DFT results

* AlTaO4 (C2/c): MACE-MPA-0 (machine-learned potential) (remark: doubtful) formation energy -3.04 eV atom⁻¹
* Sn2HfRuO6 (P4/mmm), at 4 GPa: PBEsol density of electronic states g(E) within roughly 0.2 eV on either side of the Fermi level 0.383 states/eV per atom, spin polarisation of the electronic states near the Fermi level 8.90 %, largest local magnetic moment (spin contribution) 0.650 Bohr magnetons
* CaSrPt2O6 (P-6m2): PBEsol lowest zone-center optical phonon frequency (negative if imaginary) -137.8 cm⁻¹
* Mn (Im-3m): PBE (remark: not the ground state) density of electronic states g(E) within roughly 0.2 eV on either side of the Fermi level 2.057 states/eV per atom, ⟨vF⟩ 2.616 10⁵ m/s, spin polarisation of the electronic states near the Fermi level 52.02 %, C12 241.8 GPa, C44 140.1 GPa, largest local magnetic moment (spin contribution) 0.812 Bohr magnetons [measured: Mn (γ): ordered moment 2.4 μB (for Mn, antiferromagnetic)]
* Sn2GeSiO8 (Cmm2), -2.4% biaxial strain in the (010) plane: rigid-ion Morse (force field) atomic volume 10.0 Å3/atom
* LuNbP2I2 (Pm), biaxially strained by +3% in the (100) plane: PBE+D3(BJ) atomic volume 27.6 Å3/atom
* KNaSbNbO6 (F-43m), biaxially strained by +1.5% in the (110) plane: PBE (remark: without LO-TO splitting) highest phonon wavenumber at q = 0 (without LO–TO splitting) 820 cm⁻¹
* Cr3O4 (Fd-3m), at 8 GPa: PBEsol density of electronic states g(E) within roughly 0.4 eV on either side of the Fermi level 0.371 states/eV per atom, spin polarisation of the electronic states near the Fermi level -82.60 %, largest local magnetic moment (spin contribution) 2.561 Bohr magnetons